First-principles data

| Crystal | Space group | System | Method | Remark | Result |
|---|---|---|---|---|---|
| amorphous In-Ga-Zn-O (In:Ga:Zn = 1:4:1) | - | O atom (bonded to 1 In, 1 Ga and 1 Zn; 2.87 Å from the defect) at interstitial H (charge -1; as H on metal; nearest metals Ga at 1.7 Å, Ga at 1.8 Å, Ga at 2.7 Å, Ga at 2.9 Å and Zn at 3.2 Å) | LAK on r2SCAN geometries | such values missed their lab check; a learned potential made the glass; usually not the lowest form at this charge | quadrupole coupling C_Q of ¹⁷O 4.68 MHz |
| anatase TiO2 co-doped with 2 Al and 1 Mo on Ti sites per 16 formula units | - | lowest arrangement found, stress-free | r2SCAN+rVV10 | this method missed its lab check; these methods wrongly put other TiO2 phases below rutile | energy relative to the rutile phase 28.3 meV per formula unit |
| hexagonal cadmium selenide | - | Pd interstitial defect, with the pure elements as reservoirs | HSE06 | a lower state may be missing; a hybrid suits this metal reservoir poorly; not checked against measurements | formation energy with Fermi level in mid gap 0.82 eV; most stable charge with Fermi level in mid gap 0.00 e; formation energy with Fermi level at valence band top (charge +1) 0.26 eV; formation energy with Fermi level at valence band top (charge 0) 0.82 eV |
| fluorinated anatase TiO2(101) slab with F densities of 5.2 nm⁻² (terminal) and 5.2 nm⁻² (bridging) | - | surface Ti atom (bonded to F and 4 O, and to O of the adsorbate; 1.8 Å below the adsorbate-free surface's top heavy atom) beside reacted MoO2Cl2 (turned into Cl2FMoO2 (with F from the slab, on F and Ti)), coverage 0.86 per nm² | PBEsol ΔSCF on r2SCAN+rVV10 geometries | its lab check passed, but had no case like this; other products may be lower; less sure, as electrons probably drifted into a level that the hole pulls down; less sure for a transition metal in a compound | core-level Ti 2p3/2 binding-energy shift (relative to the substrate's own line) 0.26 eV |
| single-layer CuInP2Se6 with the CuInP2S6 structure | - | at +2% biaxial strain, uniform polarization reversal at fixed lattice | LDA | not checked against measurements | switching barrier 89.12 meV per 10-atom cell |
| inward diffusion of S at the Al-terminated gamma-TiAl(110) surface | - | indices of the four-atom cell, 1.5 S atoms/nm², from its most stable site up to 2.15 Å deep to that 2.15 to 5 Å deep | RPBE on rescaled rev-vdW-DF2 geometries | not checked against measurements; metastable, as a structure with a displaced host atom lies lower | overall barrier (without zero-point energy) 2.29 eV |
| single S atom on a freestanding 1H-WSe2 monolayer with one Se vacancy in the top surface | - | - | transition-state theory on RPBE-D3(0) on r2SCAN+rVV10 geometries | not checked against measurements; bonds of the sheet break open; the atom probably desorbs more easily than it passes; rough, by a factor of ten or more; no tunnelling | log10 of the rate of crossing the barrier through the sheet in s⁻¹ (from where it lands from above, 25 °C) -100.1; log10 of the rate of crossing the barrier through the sheet in s⁻¹ (from where it lands from above, 400 °C) -37.1 |
| bare Ir(111) substrate | - | ordered monolayer of the thiol C12H23F3S (R-SH → RS* + ½ H2, R = 12,12,12-trifluorododecyl), 3.14 molecules per nm², 1 per cell | BEEF-vdW on rev-vdW-DF2 geometries | not checked against measurements; a thicker slab probably binds a little more strongly | reaction energy per molecule (from the uncoated surface and the gas, negative if favourable) -2.19 eV |
| niobium nitride | No. 187 | vacancy-assisted Sb migration, on N's site, paired with a vacancy of N | r2SCAN | not checked against measurements; a structure wasn't relaxed in its final electronic state | solute-vacancy binding energy (positive if they attract) 0.49 eV |
| OH-terminated α-cristobalite SiO2(101) with 4.9 single Si-OH groups per nm² | - | band of the antisymmetric Si-C stretch of CH3 bonded to Si (mixed with the rock of CH3 bonded to Si; skeletal bend at Si bonded to two C and two O; one mode per cell) at the reacting site after the step O-H* + SiMe3(OMe) → O-SiMe2(OMe)* + CH4, 1.6 nm² cell | rev-vdW-DF2 | the product may have lower forms | mean length of the stretching bonds 1.856 Å |
| Σ17 (410)[001] symmetric tilt grain boundary in fcc Cu | - | pulled along its normal at 0 K with the lateral lattice held, 54-site bicrystal 3.6 Å across at its narrowest with boundaries 12 Å apart | r2SCAN | not checked against measurements | change in the ideal tensile strength from the perfect crystal's (that being pulled the same way in its smallest cell) -39.8 % |
| clean Cu2O(111) slab | - | C atom (in C2H5; bonded to 2 H and C, and to O of the surface) of reacted ZnEt2 (split into C2H5Zn (on Cu and O) and C2H5O (with O from the slab, with no bond to the surface)), coverage 0.81 per nm² | r2SCAN+rVV10 | another termination may be more stable; the surface is metastable, as it has a lower form; includes a rearrangement of the slab; other products may be lower | bond length C-H 1.10 Å; bond length C-C 1.51 Å; bond length C-O (to the surface) 1.44 Å; height above the adsorbate-free surface's top heavy atom 2.0 Å |